Computed values

| compound | system | method | remark | result |
|---|---|---|---|---|
| amorphous SiO2 surface bearing 4.1 OH per square nanometer | etch step (*O)2SiF2 + NH3(g) → (*O)SiF2(NH2) + *OH (NH3 breaking the Si-O back bond; once the site has reacted with 1 HF), attack on the 1.59 Å bond of the Si with pre-reaction bonds to F (1.57, 1.58 Å) and O (1.59, 1.61 Å), in a cell of 1.45 nm² | RPBE//r2SCAN+rVV10 | not checked against measurements; one patch of a glass that a learned potential made; one site of one small amorphous model; other bonds change too; the surface is metastable, as it has a lower form | E(product) − E(separated reactants) 0.31 eV |
| first intermediate in the aqueous cleavage of the B-N bond of B(OH)2-NHB(NH2)2 (a cluster model of boron nitride) by HF2⁻ | 3 further explicit waters, etchant at 1 mol/L, associative path; at this point: adduct | ωB97M-V/SMD//B3LYP-D4 | - | Wiberg bond order (WBO) of the boron–nitrogen bond to the leaving group 0.77; intrinsic atomic orbital partial charge on the central boron atom 0.89 e; charge of the departing N atom in the intrinsic atomic orbital basis -0.87 e; Wiberg bond order (WBO) of the new boron–fluorine bond 0.61 |
| beta-Si3N4 | Li_Si | r2SCAN with HSE06 band edges | the host's gap may be too narrow | (1−/0) CTL above the VBM 1.00 eV; (1−/0) CTL below the CBM 4.77 eV; (2−/1−) CTL above the VBM 1.71 eV; (2−/1−) CTL below the CBM 4.06 eV |
| HF-treated amorphous HfO2 (bare before treatment, 10.0 HF/nm² adsorbed) | reaction HF(g) → HF(surface, split or whole), surface area of 1.20 nm² per cell | RPBE//r2SCAN+rVV10 | not checked against measurements; a rebuilt layer, which a real surface needn't reach; one patch of a glass that a learned potential made | integral reaction energy at this coverage, averaged from zero coverage -1.01 eV; interval-averaged reaction energy (coverage from 7.5/nm² to the current coverage) -0.62 eV |